Simulation summary

HSE06 run on AlN, silicon on the aluminum site paired with titanium on the aluminum site, charge 0, spin 1, about C1 symmetry, nucleus: N with 3 Al at 1.84 to 1.85 Å and 1 Ti at 2.18 Å, 2.18 Å from the atom with the most spin finished: isotropic hyperfine parameter A_iso of ¹⁴N = -2.48 MHz, ¹⁴N dipolar HFCC A_dip (A∥ = A_iso + 2A_dip) = 0.25 MHz, C_Q(¹⁴N) = -0.28 MHz, nuclear quadrupole coupling asymmetry η = 0.56, net spin within the atom's Voronoi cell = 0.039 electrons, s-orbital spin population in the atom's PAW sphere = -0.002 electrons